Computed values

AgLi2AsS4 (space group I-42m) | WC (remark: doubtful: it includes the strain energy of another functional's geometry) | formation energy -0.58 eV per atom